Simulation summary

Task: estimate the HSE06 result for Sn3PdLa3Ge2 (P-62m, hexagonal) (remark: doubtful: it includes the strain energy of another functional's geometry).
Answer: formation energy -0.85 eV per atom

Q: What does vdW-DF-C09 give for LiOsF6 (R-3) (remark: doubtful: it relaxed to a cell whose proportions differ from the given one's by over 8%)?
A: The formation energy is -2.22 eV per atom.

Task: estimate the SCAN+rVV10 result for Zn3YCa2 (P4/mmm, tetragonal) (remark: doubtful: it includes the strain energy of another functional's geometry).
Answer: formation energy -0.33 eV per atom

Q: What does MACE-MPA-0 (machine-learned potential) give for TlInAs2P4Se12 (P1)?
A: The formation energy is -0.17 eV per atom.

Q: What does BEEF-vdW give for Ni4CoFe2 (I4/mmm, tetragonal) (remark: doubtful: it includes the strain energy of another functional's geometry)?
A: The formation energy is 0.00 eV per atom.

Task: estimate the HSE06 result for ZrPdAg (I4mm) (remark: doubtful: it includes the strain energy of another functional's geometry).
Answer: formation energy -0.55 eV per atom

Task: estimate the HSE06 result for Al6Ni3CoW6 (P-6, hexagonal) (remark: doubtful: it includes the strain energy of another functional's geometry).
Answer: formation energy 0.17 eV per atom

Task: estimate the WC result for MoCo3Ge4 (R3) (remark: doubtful: it includes the strain energy of another functional's geometry).
Answer: formation energy -0.11 eV per atom

Q: What does WC give for Cu2SiTe4 (I-42m)?
A: The formation energy is -0.02 eV per atom.

Task: estimate the r2SCAN result for Sn2Ca3Sr3Si (P-62c, hexagonal).
Answer: formation energy -0.68 eV per atom

Task: estimate the BEEF-vdW result for HfBaSe3 (Cmcm, orthorhombic) (remark: doubtful: it includes the strain energy of another functional's geometry).
Answer: formation energy -1.59 eV per atom

Task: estimate the PET-OMat-S (machine-learned potential) result for In8CuCoPd2 (I4/mmm, tetragonal).
Answer: formation energy -0.19 eV per atom

Task: estimate the SevenNet-l3i5 (machine-learned potential) result for Ga2Y4O (P2_1/m, monoclinic).
Answer: formation energy -1.16 eV per atom

Task: estimate the r2SCAN+rVV10 result for CrClBr2 (C2/m, monoclinic).
Answer: formation energy -1.38 eV per atom

Task: estimate the r2SCAN result for Pd2Pt2Sr2P3 (I-4m2, tetragonal).
Answer: formation energy -1.04 eV per atom

Q: What does r2SCAN give for HgGa2Te2Se2 (P1)?
A: The formation energy is -0.47 eV per atom.

Task: estimate the PET-MAD-S 1.6 (machine-learned potential) result for V5NbC4 (P4/m, tetragonal).
Answer: formation energy -0.39 eV per atom

Task: estimate the AM05 result for Ga2InTlPd8Nb4 (Fmmm, orthorhombic) (remark: doubtful: it includes the strain energy of another functional's geometry).
Answer: formation energy -0.35 eV per atom

Q: What does LDA give for WSiGe (Amm2, orthorhombic) (remark: doubtful: it includes the strain energy of another functional's geometry)?
A: The formation energy is 0.04 eV per atom.

Q: What does MS-B86bl give for Al2AgMn (P4/mmm, tetragonal) (remark: doubtful: it includes the strain energy of another functional's geometry)?
A: The formation energy is -0.23 eV per atom.

Q: What does BLYP give for ZnMg2Si (Amm2, orthorhombic) (remark: doubtful: it includes the strain energy of another functional's geometry)?
A: The formation energy is -0.08 eV per atom.

Task: estimate the LDA result for SrCs2Ge2Se4 (C2/m, monoclinic) (remark: doubtful: it includes the strain energy of another functional's geometry).
Answer: formation energy -1.01 eV per atom

Q: What does PET-OMat-S (machine-learned potential) give for MnBa3N3 (P6_3/m, hexagonal)?
A: The formation energy is -0.72 eV per atom.

Task: estimate the HSE06 result for K4TlCs3S4 (Pm, monoclinic) (remark: doubtful: it includes the strain energy of another functional's geometry).
Answer: formation energy -1.00 eV per atom

Task: estimate the r2SCAN+rVV10 result for ordered Hf0.25Zr0.25Ti0.5N (P4mm, tetragonal).
Answer: formation energy -1.97 eV per atom

Q: What does revTPSS give for ordered LaSe0.75S1.25 (P1, triclinic) (remark: doubtful: it includes the strain energy of another functional's geometry)?
A: The formation energy is -1.92 eV per atom.

Q: What does PBEsol give for AuAsTe4 (C2/m)?
A: The formation energy is -0.03 eV per atom.

Task: estimate the HSE06 result for InFe7C2 (Fm-3m, cubic).
Answer: formation energy 0.20 eV per atom

Q: What does PBEsol give for ordered Ta5Ge2.5Si0.5 (I422, tetragonal)?
A: The formation energy is -0.46 eV per atom.

Q: What does r2SCAN+SOC give for BiCs2F6 (P-3m1, trigonal) (remark: doubtful: it includes the strain energy of another functional's geometry)?
A: The formation energy is -2.58 eV per atom.

Task: estimate the vdW-DF2 result for a free-standing 2D crystal of ordered In0.5Ga0.5Se0.75Te0.25 (Pm, monoclinic) (thickness 1 layer).
Answer: formation energy -0.44 eV per atom

Task: estimate the r2SCAN+SOC result for Rb2KAt3 (P-3m1) (remark: doubtful: it includes the strain energy of another functional's geometry).
Answer: formation energy -1.42 eV per atom